First-principles data

Calculations on a freestanding HfO₂ membrane with (101) faces and 3 cation layers, derived from the tetragonal P42/nmc polymorph (Miller indices refer to a 3.6 × 3.6 × 5.2 Å cell, 4 O per 45 Å² cell on each surface replaced by 2 F each) with HSE06 on r2SCAN+rVV10 geometries (remark: not checked against measurements; it may have no barrier to the lower form; only metastable) yield a γ_surf (mean of both faces, relative to the crystal and free HF and H2O at 0 K) of -0.6 J m⁻², a formation energy relative to bulk monoclinic P21/c and gas-phase HF and H₂O at 0 K of -103.8 meV per cation, a ΔE_rxn per O exchanged for 2 F (clean-slab reference, HF consumed, H₂O formed, negative if favored) of -1.218 eV, an absolute vacuum-level difference between the two surfaces of 0.00 eV and an ionisation potential shift relative to the clean slab (measured from the bulk valence band maximum, averaged over the two faces) of 3.10 eV.

With TASK on r2SCAN geometries, we obtain for Bi-doped InAs (F-43m, 5.6×10²⁰ cm⁻³, 3.12% of As sites substituted) (ordered neutral dopants, r2SCAN+rVV10 lattice parameters of the pristine host, spin-orbit coupling neglected) (remark: the same calculation in HSE06 missed its lab check) a calculated change in the gap between the host-like VBM and CBM on doping of -0.057 eV.

Calculations on CHCO* → CHC* + O* on Ir(211) with harmonic transition-state theory on rev-vdW-DF2 (remark: this method missed its lab check on barriers) yield a log10 of the forward rate constant in s⁻¹ at 200 °C of -3.8, a log10 of the forward rate constant in s⁻¹ at 300 °C of -0.8, a log10 of the forward rate constant in s⁻¹ at 400 °C of 1.3 and a log10 of the reverse rate coefficient in s⁻¹ per surface site at 300 °C, for unit coverages of the reacting species of -6.2.

Calculations on an O atom (bonded to 2 In and 1 Zn; 3.12 Å from the defect) at an O vacancy (charge +2; the missing O was bonded to 3 In; nearest metals In at 2.2 Å, In at 2.2 Å, In at 2.8 Å, In at 3.3 Å and In at 3.6 Å) in amorphous In-Zn oxide (In:Zn = 2:1) with r²SCAN (remark: such values missed their lab check; a learned potential made the glass; includes a lasting rearrangement of the glass) yield a ¹⁷O quadrupole coupling constant (C_Q) of 4.98 MHz and a quadrupolar asymmetry parameter η_Q of 0.46.